Q: What does DFT (PBEsol) give for the Co5Pt6Cu (010) surface [Cmmm] (11.4 Å thick film)?
A: The surface energy is 2.61 J/m2.

Q: What does DFT (PBEsol) give for the ZrMoN2 (010) surface [Pnma] (6.1 Å thick film)?
A: The density of states within about 0.2 eV of the Fermi level is 0.485 states/eV per atom.

Q: What does r2SCAN meta-GGA give for the Pb5CdS6 (010) surface [C2/m] (12.3 Å thick film)?
A: The electron affinity is 3.15 eV.

Q: What does DFT-LDA give for Ca2Cu2CoO2S2 [I4/mmm] (remark: doubtful)?
A: The largest spin moment on one atom is 1.459 μB.

Task: estimate the HSE06 hybrid DFT result for the neutral Au_{Cu} defect in LaAuCu4 [F-43m] (supercell size: 24 atoms).
Answer: density of states within about 0.4 eV of the Fermi level 0.357 states/eV per atom

Task: estimate the r2SCAN meta-GGA result for the Nb4CoAs (101) surface [P4/mcc] (7.8 Å thick film).
Answer: surface energy 2.19 J/m2

Task: estimate the r2SCAN meta-GGA result for Zr2Ru2IrRh3 [Fmmm].
Answer: mean distance from Rh to its 12 nearest neighbours 2.786 Å

Task: estimate the r2SCAN+D3(BJ) result for a 2D form of Al2Se5 [C2/m] (2L).
Answer: electron affinity 3.89 eV